AlCr₅ (Cmmm, no. 65) by HSE (remark: doubtful) -> theoretical width of the largest electronic gap close to EF 0.213 eV, theoretical electronic gap between occupied and empty levels 0.213 eV, maximum site-projected spin moment 3.198 μB